Computed values

HSE06 with spin–orbit coupling predicts that electron transport in CuPO3 (R-3) has a Seebeck coefficient α for a doping density of 1e+18/cm³ at 900 K of -615 μV K⁻¹, a Seebeck coefficient α for a doping density of 1e+19/cm³ at 900 K of -417 μV K⁻¹, a Seebeck coefficient α for a doping density of 1e+20/cm³ at 900 K of -224 μV K⁻¹ and a Seebeck coefficient α for a doping density of 1e+21/cm³ at 900 K of -59 μV K⁻¹. HSE06 with spin–orbit coupling predicts that electron transport in SrYAuTe3 (P2_1/m) has a Seebeck coefficient α for a doping density of 1e+18/cm³ at 900 K of -463 μV K⁻¹, a Seebeck coefficient α for a doping density of 1e+19/cm³ at 900 K of -339 μV K⁻¹ and a Seebeck coefficient α for a doping density of 1e+20/cm³ at 900 K of -161 μV K⁻¹.